{"formula": "bare a-Al2O3", "case": "F atom (bonded to Al of the surface; accepting an H bond from O) of reacted HF (split into F (on Al) and H (on O)), areal coverage of 0.90 per square nanometer", "xc": "PBEsol ΔSCF on r²SCAN+rVV10 geometries", "remark": "not checked against measurements; one small patch, and a learned potential made the glass; other products may be lower", "F 1s binding energy minus that of F bonded to H in gaseous HF [eV]": -3.03}
{"formula": "α-quartz SiO2", "sg": "P3221", "case": "C on Si's site next to F on O's site, charge +1, atom: F with 1 Si at 1.60 Å, part of the defect", "xc": "r²SCAN ΔSCF", "remark": "such values missed their lab check, which had only other elements", "F 1s XPS chemical shift vs. F on the O site (q = +1) [eV]": -2.79, "initial-state F 1s binding-energy shift with respect to the F_O defect with charge +1 [eV]": -3.01, "final-state screening term in ΔEB(F 1s) relative to F_O(q = +1) [eV]": 0.22}